Computed values

Y<sub>2</sub>ZnO<sub>4</sub> [R3m, no. 160]; TPSS (remark: doubtful: it includes the strain energy of another functional's geometry); formation energy from the elements: -2.9 eV atom⁻¹